Q: What does r2SCAN+SOC give for substitutional W on the Hf site (W(Hf)) (15-fold site) in Hf3AlN [Cmcm] (substituted fraction x = 1/18)?
A: The N(E) within ~0.4 eV of EF is 0.429 states/eV per atom.

Task: estimate the BEEF-vdW result for Sb substituting for Si (site 2 of 3) in Y2RuIr3Si4 [C222] (1 in 12).
Answer: N(E) within ~0.4 eV of EF 0.472 states/eV per atom

Task: estimate the HSE06 hybrid DFT result for substitutional Zn on the Pt site (Zn(Pt)) in Ti3Rh2Pt2 [C2/m] (substituted fraction x = 1/8).
Answer: N(E) within ~0.4 eV of EF 0.449 states/eV per atom

Task: estimate the AM05 result for neutral La on the Pt site (La(Pt)) in CaLaPt2Ni6B2 [P6/mmm] (simulation box of 36 atoms).
Answer: N(E) within ~0.4 eV of EF 0.413 states/eV per atom